Calculated properties

[GW (G₀W₀@r²SCAN)] La2MgGeO6 (R-3): theoretical energy band gap = 6.6 eV
[HSE06] stannite CZTSe, tin-on-zinc antisite defect (Sn(Zn)) (remark: further charges may be stable): transition level ε(+/2+) measured from the VBM = 0.29 eV, transition level ε(+/2+) measured down from the CBM = 0.32 eV